First-principles data

formula  space group  case  method  result
As₂In₄NP  Cm  -  PET-OMAD-S (machine-learned potential)  lowest zone-center optical phonon frequency (negative if imaginary) 34.24 cm-1
Ag₂Cu₃NiSn₂  R3m  P = 1.5 GPa  DFT (PBE)  ΔV/V -1.472 %
NNbTi  Pmn2₁  -  r2SCAN meta-GGA  mean density of states in a window of roughly ±0.2 eV centred on E_F 0.358 states/eV per atom
AlAuBr₄  R3̄m  -  DFT-LDA  atomic volume 23.7 Å³ per atom